Calculated properties

| formula | symmetry | theory | remark | mixing energy relative to Pb₃CdS₄ and Pb₃CdTe₄ in the Pmmm structure [meV atom⁻¹] |
|---|---|---|---|---|
| Pb₃CdTe₂S₂ | Pmmm, no. 47 | SevenNet-l3i5 (machine-learned potential) | doubtful: the cell and its end members may not have kept one structure | 91.88 |